Computed values

Compound	Symmetry	Case	Method	Remark	Result
monoclinic Sb₇O₅F₁₁	C2	P = 2.5 GPa	HSE06 hybrid DFT	-	computed lowest direct band-gap energy E_dir 4.896 eV
orthorhombic Be₈HfTi₃	Fmmm	in the unit cell of Be₈HfZr₃	HISS	-	computed E_gap 0.00 eV
cubic Co₃Si	Pm3̄m	FM spin arrangement	r2SCAN meta-GGA	doubtful	average volume per atom 10.9 Å³ per atom
monoclinic Mn₃Fe₂Co	Cm	-	MACE-MPA-0 (machine-learned potential)	-	bulk elastic modulus 81 GPa
HfZrSi2	P4/mmm	-	DFT (PBEsol)	-	average volume per atom 18.8 Å³ per atom
trigonal Pb₂Cd₃SnS₆	P3m1	-	HSE06 hybrid DFT	-	computed lowest direct band-gap energy E_dir 1.069 eV
orthorhombic tantalum(V) nitride	-	+6.75% [001]/[010] shear strain	r2SCAN meta-GGA	-	computed lowest direct band-gap energy E_dir 1.784 eV
orthorhombic molybdenum hexafluoride	-	[001] axis strained uniaxially by -0.75%	GW (G0W0@r²SCAN)	-	computed E_gap 7.60 eV